With RPA+rSE@PBEsol//r²SCAN+rVV10, we obtain for MoO2Cl2 adsorbed on chlorinated monoclinic HfO2(-111), with 2.3 terminal Cl and 6.9 bridging Cl per nm² (coverage 0.76 per nm², intact) (remark: not checked against measurements) an adsorption energy (negative if bound) of -0.50 eV.
Calculations on EtOH adsorbed on fluorinated monoclinic ZrO2(-111), with 18.0 F per nm² (coverage 0.75 per nm², intact) with HSE06-D3//r²SCAN+rVV10 (remark: not checked against measurements; the surface is metastable, as it has a lower form; a bond of the surface opens) yield an adsorption energy (negative if bound) of -1.41 eV.
Calculations on trifluoroacetylacetone (enol) adsorbed on α-cristobalite SiO2(101) with 2.4 OSiMe3 and 2.4 OH per nm² (coverage 0.61 per nm², intact) with rev-vdW-DF2//r²SCAN+rVV10 (remark: not checked against measurements; distant slab atoms move, so it may depend on the cell's size; one of several forms of this termination; at best metastable, as a reacted form is lower in r2SCAN+rVV10) yield an adsorption energy (negative if bound) of -0.64 eV.
Calculations on adsorbed TaF5 on amorphous Al2O3 at an OH coverage of 7.2 groups per nm² (coverage 0.90 per nm², intact) with rev-vdW-DF2//r²SCAN+rVV10 (remark: not checked against measurements; one small patch, and a learned potential made the glass; counts from the monomer, though the vapour can be largely dimers; the surface is metastable, as it has a lower form; a bond of the surface opens) yield an adsorption energy (negative if bound) of -1.99 eV.
With ωB97M-V//r²SCAN+rVV10, we obtain for Ge(100)-(2×1) with one H on each dimer atom and adsorbed CF2 (coverage 0.78 per nm², intact) (remark: not checked against measurements; at best metastable, as a reacted form is lower in r2SCAN+rVV10) an adsorption energy (negative if bound) of 0.36 eV.
Calculations on SF6 on clean AlN(10-10) (coverage 1.08 per nm², intact) with ωB97M-V//r²SCAN+rVV10 (remark: not checked against measurements; at best metastable, as a reacted form is lower in r2SCAN+rVV10) yield an adsorption energy (negative if bound) of -0.41 eV.
Calculations on S(ads) on bare Ir(111), atomic adsorption (coverage 0.98 per nm²) with r²SCAN+rVV10 (remark: this method missed its lab check) yield an adsorption energy (negative if bound) of -5.65 eV.
Calculations on MoF6 on β-Si3N4(0001) with 6.0 F and 6.0 NH per nm² (coverage 0.67 per nm², intact) with RPBE-D3//r²SCAN+rVV10 (remark: not checked against measurements; the gap nearly closes, so it's sensitive to the cell and method) yield an adsorption energy (negative if bound) of -0.35 eV.
With rev-vdW-DF2, we obtain for MoO2I(ads) on O-precovered Mo(110) with an O areal density of 6.2 × 10^14 cm⁻² (1.12 nm² cell) (remark: this method missed its lab check on clean surfaces; the layer rearranges into a higher form than its reference, and a lower one may exist) an adsorption energy E_ads (negative = bound) of -4.71 eV.
With rev-vdW-DF2, we obtain for Pt(MeCp)Me3 adsorbed on TiN(111), with a full layer of NH in the places of the next N (coverage 1.08 per nm², intact) (remark: not checked against measurements; an idealized termination) an adsorption energy (negative if bound) of -0.62 eV.
Calculations on PH3 adsorption on isolated single-layer h-BN without a substrate (coverage 0.74 per nm², intact) with HSE06-D3//r²SCAN+rVV10 (remark: not checked against measurements) yield an adsorption energy (negative if bound) of -0.22 eV.
Calculations on Ni(MeCp)2 adsorbed on bare Cu(111) (coverage 1.14 per nm², intact) with vdW-DF2 (remark: the same calculation in r2SCAN+rVV10 missed its lab check) yield an adsorption energy (negative if bound) of -0.66 eV.
With r²SCAN+rVV10, we obtain for NH2/c-TaN(100), clean surface, distorted (coverage 0.65 per nm², intact) (remark: this method missed its lab check; the thin slab distorts; the surface is metastable, as it has a lower form) an adsorption energy (negative if bound) of -3.73 eV.
With rev-vdW-DF2, we obtain for cyclic CH(CH2CH3)CH2CH2CH2CH2CH2 adsorbed on the Ru(0001) surface (remark: this method missed its lab check) an adsorption energy E_ads (negative = bound) of -0.92 eV and an energy of formation from CH4(g) and H2(g) of 4.08 eV.
Calculations on W(NtBu)2(NMe2)2 adsorbed on Si(100)-(2×1), with one Cl on each dimer atom (coverage 0.42 per nm², intact) with RPBE-D3//r²SCAN+rVV10 (remark: not checked against measurements; the gap nearly closes, so it's sensitive to the cell and method) yield an adsorption energy (negative if bound) of -0.54 eV.
Calculations on CF4 adsorption on clean Ia-3 In2O3(111) (coverage 0.56 per nm², intact) with r²SCAN+rVV10 (remark: not checked against measurements) yield an adsorption energy (negative if bound) of -0.37 eV.
With optB88-vdW//rev-vdW-DF2, we obtain for CH3Cl on the Si-terminated C49-TiSi2(021) surface (a < c < b) (remark: the same calculation in rev-vdW-DF2 missed its lab check) an adsorption energy E_ads (negative = bound) of -0.33 eV and a formation energy taking CH4(g), HCl(g) and H2(g) as reference states of 0.49 eV.
With RPBE-D3//r²SCAN+rVV10, we obtain for SiBr4 adsorbed on bare anatase TiO2(101) (coverage 0.86 per nm², intact) (remark: not checked against measurements; at best metastable, as a reacted form is lower in r2SCAN+rVV10) an adsorption energy (negative if bound) of -0.63 eV.
With rev-vdW-DF2, we obtain for MoO2Br2 on Mo/N-terminated β-Mo2N(001) (remark: this method missed its lab check) an adsorption energy E_ads (negative = bound) of -5.51 eV and a formation energy relative to Mo(s), HBr(g), H2O(g) and H2(g) of -6.14 eV.
Calculations on NH3 adsorbed on GaN(0001), with NH2 on three in four of the top Ga atoms and NH3 on the rest (coverage 0.95 per nm², intact) with rev-vdW-DF2//r²SCAN+rVV10 (remark: not checked against measurements; the slab has an unscreened polarization field) yield an adsorption energy (negative if bound) of -0.25 eV.
With optB88-vdW//rev-vdW-DF2, we obtain for surface-bound Al(N(CH3)2)3 on RuAl(100) with aluminum termination (remark: the same calculation in rev-vdW-DF2 missed its lab check) an adsorption energy E_ads (negative = bound) of -3.05 eV and a formation energy relative to Al(s), CH4(g), NH3(g) and H2(g) of 1.57 eV.
Calculations on SiMe2(NMe2)2 adsorbed on diamond(100)-(2×1), with one H on each dimer atom (coverage 0.99 per nm², intact) with HSE06-D3//r²SCAN+rVV10 (remark: not checked against measurements) yield an adsorption energy (negative if bound) of -0.51 eV.